Calculated properties

1. SiO adsorbed on Mo(111): RPBE//rev-vdW-DF2 (remark: the same calculation in rev-vdW-DF2 missed its lab check on binding energies) ΔG_ads (harmonic approximation, 200 °C, 10 Pa) -2.42 eV, ΔG_ads (harmonic approximation, 300 °C, 10 Pa) -2.17 eV, ΔG_ads (harmonic approximation, 400 °C, 10 Pa) -1.93 eV